Compound & Space group & Case & Functional & Remark & Result \\
\hline
bare CoSi2(111) slab with a Si-Co-Si top trilayer & - & inhibitor layer of (dimethylamino)trimethylsilane (bound by SiMe3(NMe2) → SiC5H14N* + H*), 1.10 nm² periodic slab, molecular surface concentration 0.9 nm⁻² & r²SCAN+rVV10 & - & mean carbon-silicon bond length to the surface 2.02 Å; mean fragment charge (Bader) for the largest adsorbed piece of a molecule -0.31 e; inhibitor-induced change in the dipole moment of the cell, relative to the uninhibited surface, positive if its positive end points away from the surface 0.62 e Å \\
the gas-phase reaction CHI3 → CHI2 + I & - & - & ωB97M(2)//PBE0-D3(BJ) & - & bond-breaking enthalpy at 298 K 191.3 kJ mol⁻¹ \\
NbRh & Pmma, no. 51 & r2SCAN-relaxed structure, b < c < a & r²SCAN with spin–orbit coupling & - & specific Sharvin conductance, (111) plane 1.02 ×10¹⁵ S/m² \\
freestanding HfO2 membrane with (111) faces and 5 cation layers, derived from the centrosymmetric Pbcn polymorph & - & Miller indices referred to a 4.9 × 5.7 × 5.2 Å cell, under +1.5% biaxial strain, clean surfaces & one-shot HSE06 on r²SCAN+rVV10 orbitals and geometries & this method missed its lab check; the k-mesh can miss a band edge & average bulk-referenced IP of the two surfaces 8.48 eV \\